Calculated properties

## B at the coincidence interface of Ru(0001) with bcc Ta(110), energetically preferred site, coverage of one solute per 0.76 nm², surface cells matched 6:5, misorientation 19.5°, Ta in-plane strains 0.2% and -1.8%
r2SCAN meta-GGA results
remark: an idealized interface, with no sites tried inside the Ta
shortest B-Ru distance from the solute: 1.98 Å
shortest B-Ta distance from the solute: 2.14 Å
Bader charge of the B solute: -0.80 e
Voronoi volume of the B solute: 10.2 Å³